First-principles data

formula & system & method & remark & NQCC C_Q for ¹⁷O [MHz] & quadrupolar asymmetry parameter η$_Q$ \\
\hline
amorphous In-Ga-Zn oxide (In:Ga:Zn = 1:4:1) & O atom (bonded to 1 In and 2 Ga; 2.69 Å from the defect) at interstitial H (charge +1; as a hydroxyl; nearest metals Ga at 2.4 Å, In at 2.8 Å, Ga at 2.8 Å, Ga at 3.0 Å and In at 3.1 Å) & DFT-r2SCAN & such values missed their lab check; a learned potential made the glass & -4.48 & 0.58 \\